Calculated properties

| crystal | space group | case | functional | remark | integrated spin magnetization in the atom's Voronoi volume [electrons] |
|---|---|---|---|---|---|
| diamond cubic elemental silicon | Fd-3m | Hf_i, charge +2, spin 1, about C3v symmetry, nucleus: Si with 4 Si at 2.33 to 2.52 Å and 1 Hf at 2.52 Å, 2.52 Å from the atom with the most spin, mean of 3 alike | PBEsol on HSE06 geometries | the ground state is unsure | 0.049 |
| 3C-SiC | F-43m | O on C's site next to a vacancy of C, 3C polytype, charge +1, spin 1/2, about Cs symmetry, nucleus: Si with 3 C at 1.87 to 1.91 Å and 1 Si at 2.63 Å, with the most spin, mean of 2 alike | PBEsol on HSE06 geometries | - | 0.175 |
| m-hafnium(IV) oxide | - | nearest-neighbor Ti_Hf–V_O pair, charge 0, spin 1, on the O site with 3 Hf at a mean 2.08 Å, about C1 symmetry, nucleus: Hf with 6 O at 2.03 to 2.16 Å, 4.08 Å from the atom with the most spin | r2SCAN on HSE06 geometries | - | 0.141 |
| alpha-quartz silicon(IV) oxide | P3221 | nearest-neighbor C_O–N_O pair, charge 0, spin 1/2, about C1 symmetry, nucleus: Si with 3 O at 1.62 to 1.64 Å and 1 C at 1.87 Å, 1.87 Å from the atom with the most spin | PBEsol on HSE06 geometries | - | 0.027 |
| beta-trisilicon tetranitride | - | Y_Si, charge 0, spin 1/2, about Cs symmetry, nucleus: Si with 4 N at 1.73 to 1.75 Å, 3.32 Å from the atom with the most spin, mean of 4 alike | DD-PBE0 on HSE06 geometries | - | 0.000 |